Simulation summary

formula & symmetry & case & theory & remark & electron affinity χ [eV] & measured \\
\hline
Zn$_{2}$PI & - & S substitutional on P (SP) in a sheet, 1/9 substitution & HSEsol & doubtful & 3.2 & - \\
Ge2Sb2Se5 & P-3m1 & sheet, 1 layer & DFT (LDA) & - & 5.0 & - \\
rutile germanium dioxide & P4$_{2}$/mnm, no. 136 & (100) surface plane, film 4.4 angstroms in thickness & HSE06@PBE & - & 5.6 & - \\
GaAlO$_{3}$ & - & (100) film, around 12 Å in thickness, indices relative to the ordered structure's axes, outermost Al exchanged for Sc & BLYP & - & 2.9 & - \\
Al3N2As & Imm2 & (100) surface, 8.2 Å film & r2SCAN+SOC & - & 3.5 & - \\
orthorhombic GeSiO$_{4}$ & Cmmm, no. 65 & (100) surface plane, film 15.3 angstroms in thickness & HSE06@PBE & - & 5.0 & - \\
In2GaP2Sb & P3m1 & (11-20) surface, 8.5 Å film & WC & - & 4.0 & - \\
beta-Ge3N4 & P63/m & (0001) surface, 4.7 Å film & PBEsol+D3(BJ) & - & 5.6 & - \\
monoclinic Ga$_{2}$AlAs$_{3}$ & Cm, no. 8 & (010) surface plane, film 18.1 angstroms in thickness & PBE+D3(BJ) & - & 4.0 & - \\
tetragonal Sc$_{4}$InN$_{5}$ & I4/m, no. 87 & (001) surface plane, film 6.8 angstroms in thickness & r2SCAN+rVV10 & - & 2.5 & - \\
RbLiF2 & C2/c & (001) surface, 11.6 Å film & HSE06@PBE & - & 0.7 & - \\
TlI & Fm-3m & (110) surface, 12.6 Å film & PBE0@PBE & - & 2.7 & TlI (Cmcm): electron affinity = 3 eV (p-type) \\
hexagonal Tl$_{3}$Br$_{2}$I & P-6m2, no. 187 & (11-20) surface plane, film 4.5 angstroms in thickness & DFT-r2SCAN & - & 2.3 & - \\
monoclinic NaOH & P21/m & (010) surface, 8.4 Å film & DFT-PBE & - & 1.4 & - \\
brizziite (sodium antimonate) & - & (10-11) surface plane, film 4.5 angstroms in thickness & PBE+D3(BJ) & - & 4.1 & - \\
CsAuO & Cmcm & (100) surface, 11.6 Å film & HSE06@PBE & - & 1.4 & - \\
trigonal In$_{6}$P$_{3}$SbAs$_{2}$ & P31m, no. 157 & (10-10) surface plane, film 19.2 angstroms in thickness & r2SCAN+rVV10 & - & 4.1 & - \\
monoclinic barium selenite & P2$_{1}$/m, no. 11 & (010) surface plane, film 8.5 angstroms in thickness & DFT-PBE & - & 2.4 & - \\
Al2TeSe & R3m & sheet, 2 layers & PBEsol+D3(BJ) & doubtful & 4.1 & - \\
GeI2 & - & neutral I vacancy in a sheet, 36-atom cell & HSEsol & - & 4.3 & - \\
Si2GeSn & P3m1 & (11-20) surface, 6.1 Å film, hydrogen-capped & DFT-PBEsol & - & 3.3 & - \\
monoclinic AgAlSSe & Cc, no. 9 & (010) surface plane, film 4.2 angstroms in thickness & DFT-PBE & - & 3.5 & - \\
rhombohedral Ge$_{2}$STe & R3m, no. 160 & (11-20) surface plane, film 8.0 angstroms in thickness & HSE06@PBE & - & 3.8 & - \\
rhombohedral MgCd$_{3}$S$_{2}$Te$_{2}$ & R3m, no. 160 & (11-20) surface plane, film 10.8 angstroms in thickness & DFT-PBEsol & - & 4.2 & - \\